First-principles data

Calculations on Ni2SeS3 (P-3m1) with r2SCAN+rVV10 (remark: metallic, and in good metals electrons carry most of the heat) yield a Pugh ratio (K/G) of 1.93, a vl of 4.53 km/s, a shear wave velocity of 2.51 km/s, an average sound velocity of 2.79 km/s, a characteristic Debye temperature Θ of 329 K and a theoretical minimum κL of 0.83 W m-1 K-1.
Calculations on Hf4AlSi4 (C2/m) with DFT-r2SCAN (remark: metallic, and in good metals electrons carry most of the heat) yield a Pugh ratio (K/G) of 1.65, a vl of 5.43 km/s, a shear wave velocity of 3.14 km/s, an average sound velocity of 3.49 km/s, a characteristic Debye temperature Θ of 406 K and a theoretical minimum κL of 1.0 W m-1 K-1.
Calculations on Pd4PtAu (P4/mmm) with DFT-r2SCAN (remark: metallic, and in good metals electrons carry most of the heat) yield a Pugh ratio (K/G) of 3.53, a vl of 4.23 km/s, a shear wave velocity of 1.92 km/s, an average sound velocity of 2.16 km/s, a characteristic Debye temperature Θ of 259 K and a theoretical minimum κL of 0.72 W m-1 K-1.
With DFT-r2SCAN, we obtain for Zr3NiAl3Si2 (P-62m) (remark: metallic, and in good metals electrons carry most of the heat) a Pugh ratio (K/G) of 1.79, a vl of 6.78 km/s, a shear wave velocity of 3.84 km/s, an average sound velocity of 4.27 km/s, a characteristic Debye temperature Θ of 500 K and a theoretical minimum κL of 1.2 W m-1 K-1.
Calculations on Zr3NbAl8 (R3m) with DFT-r2SCAN (remark: metallic, and in good metals electrons carry most of the heat) yield a Pugh ratio (K/G) of 1.28, a vl of 7.45 km/s, a shear wave velocity of 4.61 km/s, an average sound velocity of 5.08 km/s, a characteristic Debye temperature Θ of 587 K and a theoretical minimum κL of 1.4 W m-1 K-1.
With DFT-r2SCAN, we obtain for Sc7Ir2Se2 (Imm2, No. 44) (remark: metallic, and in good metals electrons carry most of the heat) a Pugh ratio (K/G) of 2.28, a vl of 4.81 km/s, a shear wave velocity of 2.53 km/s, an average sound velocity of 2.83 km/s, a characteristic Debye temperature Θ of 309 K and a theoretical minimum κL of 0.74 W m-1 K-1.
Calculations on zircon DyVO4 with DFT-r2SCAN yield a Pugh ratio (K/G) of 2.66, a vl of 6.13 km/s, a shear wave velocity of 3.07 km/s, an average sound velocity of 3.44 km/s, a characteristic Debye temperature Θ of 433 K and a theoretical minimum κL of 1.2 W m-1 K-1.
Calculations on Sr2AgZn3Ge4 (P-4m2, No. 115) with DFT-r2SCAN (remark: metallic, and in good metals electrons carry most of the heat) yield a Pugh ratio (K/G) of 1.98, a vl of 4.19 km/s, a shear wave velocity of 2.31 km/s, an average sound velocity of 2.57 km/s, a characteristic Debye temperature Θ of 279 K and a theoretical minimum κL of 0.65 W m-1 K-1.
Calculations on Ti6CoP2 (P-62m, No. 189) with DFT-r2SCAN (remark: metallic, and in good metals electrons carry most of the heat) yield a Pugh ratio (K/G) of 1.68, a vl of 7.40 km/s, a shear wave velocity of 4.27 km/s, an average sound velocity of 4.74 km/s, a characteristic Debye temperature Θ of 576 K and a theoretical minimum κL of 1.5 W m-1 K-1.
With DFT-r2SCAN, we obtain for Hf5FeRu4 (P4/mmm, No. 123) (remark: metallic, and in good metals electrons carry most of the heat) a Pugh ratio (K/G) of 1.92, a vl of 4.99 km/s, a shear wave velocity of 2.77 km/s, an average sound velocity of 3.08 km/s, a characteristic Debye temperature Θ of 360 K and a theoretical minimum κL of 0.90 W m-1 K-1.
Calculations on Y2Zr3Zn2 (R3m, No. 160) with DFT-r2SCAN (remark: metallic, and in good metals electrons carry most of the heat) yield a Pugh ratio (K/G) of 1.93, a vl of 4.62 km/s, a shear wave velocity of 2.56 km/s, an average sound velocity of 2.85 km/s, a characteristic Debye temperature Θ of 299 K and a theoretical minimum κL of 0.67 W m-1 K-1.
Calculations on Ag(XeF2)2(PF6) (I4/mcm, No. 140) with r2SCAN+rVV10 yield a Pugh ratio (K/G) of 2.74, a vl of 3.45 km/s, a shear wave velocity of 1.71 km/s, an average sound velocity of 1.92 km/s, a characteristic Debye temperature Θ of 230 K and a theoretical minimum κL of 0.62 W m-1 K-1.
With r2SCAN+rVV10, we obtain for Ba2Sr2Sb3 (C2/m, No. 12) a Pugh ratio (K/G) of 1.97, a vl of 3.19 km/s, a shear wave velocity of 1.75 km/s, an average sound velocity of 1.96 km/s, a characteristic Debye temperature Θ of 169 K and a theoretical minimum κL of 0.32 W m-1 K-1.
Calculations on Mn3Pd7 (C2/m, No. 12) with DFT-r2SCAN (remark: metallic, and in good metals electrons carry most of the heat) yield a Pugh ratio (K/G) of 2.69, a vl of 4.80 km/s, a shear wave velocity of 2.39 km/s, an average sound velocity of 2.69 km/s, a characteristic Debye temperature Θ of 325 K and a theoretical minimum κL of 0.88 W m-1 K-1.
Calculations on C20H36Sn2 (P-1, No. 2) with r2SCAN+rVV10 yield a Pugh ratio (K/G) of 1.81, a vl of 3.30 km/s, a shear wave velocity of 1.86 km/s, an average sound velocity of 2.07 km/s, a characteristic Debye temperature Θ of 300 K and a theoretical minimum κL of 0.93 W m-1 K-1.
Calculations on C15H10AgN5O4 (P21, No. 4) with r2SCAN+rVV10 yield a Pugh ratio (K/G) of 3.27, a vl of 3.49 km/s, a shear wave velocity of 1.63 km/s, an average sound velocity of 1.83 km/s, a characteristic Debye temperature Θ of 250 K and a theoretical minimum κL of 0.79 W m-1 K-1.
Calculations on Sr2Ga2Si (C2/m, No. 12) with DFT-r2SCAN (remark: metallic, and in good metals electrons carry most of the heat) yield a Pugh ratio (K/G) of 1.38, a vl of 4.51 km/s, a shear wave velocity of 2.74 km/s, an average sound velocity of 3.03 km/s, a characteristic Debye temperature Θ of 302 K and a theoretical minimum κL of 0.62 W m-1 K-1.
Calculations on Ag3AuF12 (P-1) with DFT-r2SCAN yield a Pugh ratio (K/G) of 2.15, a vl of 2.63 km/s, a shear wave velocity of 1.41 km/s, an average sound velocity of 1.57 km/s, a characteristic Debye temperature Θ of 193 K and a theoretical minimum κL of 0.51 W m-1 K-1.
With DFT-r2SCAN, we obtain for CaNi4Au8 (I4/mmm, No. 139) (remark: metallic, and in good metals electrons carry most of the heat) a Pugh ratio (K/G) of 2.87, a vl of 3.43 km/s, a shear wave velocity of 1.67 km/s, an average sound velocity of 1.88 km/s, a characteristic Debye temperature Θ of 221 K and a theoretical minimum κL of 0.59 W m-1 K-1.
With r2SCAN+rVV10, we obtain for K3P (P63/mmc, No. 194) a Pugh ratio (K/G) of 2.02, a vl of 3.93 km/s, a shear wave velocity of 2.14 km/s, an average sound velocity of 2.39 km/s, a characteristic Debye temperature Θ of 219 K and a theoretical minimum κL of 0.43 W m-1 K-1.
Calculations on ZnTa2O6 (P321, No. 150) with DFT-r2SCAN yield a Pugh ratio (K/G) of 2.16, a vl of 6.38 km/s, a shear wave velocity of 3.41 km/s, an average sound velocity of 3.81 km/s, a characteristic Debye temperature Θ of 509 K and a theoretical minimum κL of 1.5 W m-1 K-1.
With DFT-r2SCAN, we obtain for BaCaMgAl (F-43m) (remark: metallic, and in good metals electrons carry most of the heat) a Pugh ratio (K/G) of 1.60, a vl of 4.06 km/s, a shear wave velocity of 2.37 km/s, an average sound velocity of 2.63 km/s, a characteristic Debye temperature Θ of 244 K and a theoretical minimum κL of 0.48 W m-1 K-1.
Calculations on DyOs2 (P63/mmc) with DFT-r2SCAN (remark: metallic, and in good metals electrons carry most of the heat) yield a Pugh ratio (K/G) of 4.67, a vl of 4.17 km/s, a shear wave velocity of 1.70 km/s, an average sound velocity of 1.93 km/s, a characteristic Debye temperature Θ of 220 K and a theoretical minimum κL of 0.62 W m-1 K-1.
With r2SCAN+U, we obtain for BaLaFe2O6 (P4/mmm, No. 123) (remark: metallic, and in good metals electrons carry most of the heat) a Pugh ratio (K/G) of 1.81, a vl of 6.75 km/s, a shear wave velocity of 3.81 km/s, an average sound velocity of 4.24 km/s, a characteristic Debye temperature Θ of 548 K and a theoretical minimum κL of 1.5 W m-1 K-1.
With DFT-r2SCAN, we obtain for SrB2Se4 (P21/c, No. 14) a Pugh ratio (K/G) of 1.91, a vl of 3.95 km/s, a shear wave velocity of 2.20 km/s, an average sound velocity of 2.45 km/s, a characteristic Debye temperature Θ of 258 K and a theoretical minimum κL of 0.58 W m-1 K-1.
Calculations on Cs2Tl2PtO6 (C2/m, No. 12) with DFT-r2SCAN yield a Pugh ratio (K/G) of 2.61, a vl of 3.70 km/s, a shear wave velocity of 1.86 km/s, an average sound velocity of 2.09 km/s, a characteristic Debye temperature Θ of 236 K and a theoretical minimum κL of 0.59 W m-1 K-1.
With r2SCAN+rVV10, we obtain for LaAgGeTe3 (P21/m, No. 11) a Pugh ratio (K/G) of 1.65, a vl of 3.30 km/s, a shear wave velocity of 1.91 km/s, an average sound velocity of 2.12 km/s, a characteristic Debye temperature Θ of 205 K and a theoretical minimum κL of 0.42 W m-1 K-1.
Calculations on IrGa4Al (I4/mcm) with DFT-r2SCAN (remark: metallic, and in good metals electrons carry most of the heat) yield a Pugh ratio (K/G) of 2.86, a vl of 4.42 km/s, a shear wave velocity of 2.16 km/s, an average sound velocity of 2.42 km/s, a characteristic Debye temperature Θ of 283 K and a theoretical minimum κL of 0.75 W m-1 K-1.
With r2SCAN+U, we obtain for Fe2TiV3(PO4)6 (P1, No. 1) a Pugh ratio (K/G) of 3.24, a vl of 7.78 km/s, a shear wave velocity of 3.64 km/s, an average sound velocity of 4.10 km/s, a characteristic Debye temperature Θ of 531 K and a theoretical minimum κL of 1.6 W m-1 K-1.
Calculations on InV(PO4)2 (C2/m) with r2SCAN+U yield a Pugh ratio (K/G) of 1.73, a vl of 6.73 km/s, a shear wave velocity of 3.84 km/s, an average sound velocity of 4.27 km/s, a characteristic Debye temperature Θ of 564 K and a theoretical minimum κL of 1.6 W m-1 K-1.
Calculations on Fe(N2H5)2(SO4)2 (P-1, No. 2) with r2SCAN+U+rVV10 yield a Pugh ratio (K/G) of 2.19, a vl of 5.43 km/s, a shear wave velocity of 2.89 km/s, an average sound velocity of 3.23 km/s, a characteristic Debye temperature Θ of 471 K and a theoretical minimum κL of 1.5 W m-1 K-1.
With DFT-r2SCAN, we obtain for ScPdAgAl (F-43m, No. 216) (remark: metallic, and in good metals electrons carry most of the heat) a Pugh ratio (K/G) of 3.74, a vl of 4.83 km/s, a shear wave velocity of 2.15 km/s, an average sound velocity of 2.42 km/s, a characteristic Debye temperature Θ of 282 K and a theoretical minimum κL of 0.77 W m-1 K-1.